formula; case; method; remark; result
shorted capacitor of tetragonal (P4mm) BaTiO3 (001) between Ru(0001) electrodes; 11 cation planes thick, ending in BaO, hcp Ru strained to fit the film, single domain; r2SCAN+rVV10; "not checked against measurements; an interface reacted"; out-of-plane electric field in the film (negative when opposite to the polarization) 0.9 MV/cm
a shorted capacitor of tetragonal (P42/nmc) HfO2 (100) between O-ended RuO2(100) electrodes; 8 cation planes thick, clamped to the polar phase's lattice, pseudocubic indices, fourfold axis in the plane along the polar phase's long axis, rutile RuO2 strained to fit the film, abrupt single-domain model; LDA on r2SCAN+rVV10 geometries; "not checked against measurements; the film's middle turned polar; an electrode reconstructed"; magnitude of E⊥ in the film 0.4 MV/cm
Cr(111)/wz-AlN(0001)/Cr(111) heterostructure under short-circuit conditions; single-domain slab with 8 cation planes, bcc chromium strained to fit it, atomically abrupt interfaces; LDA on r2SCAN+rVV10 geometries; "not checked against measurements; an electrode reconstructed"; out-of-plane electric field in the film (negative when opposite to the polarization) 2.1 MV/cm
shorted PbTiO3-based FeCAP (P4mm phase, (001) orientation) with Ir(001) electrodes; 16 cation planes, lower termination TiO2, upper termination PbO, face-centered cubic Ir epitaxially strained to the film, no intermixing, single domain, P toward the lower interface; PBEsol on r2SCAN+rVV10 geometries; "not checked against measurements; carriers spilled into the film in r2SCAN+rVV10, so barriers and fields reflect a pinned band edge, not the interface"; out-of-plane electric field in the film (negative when opposite to the polarization) -3.5 MV/cm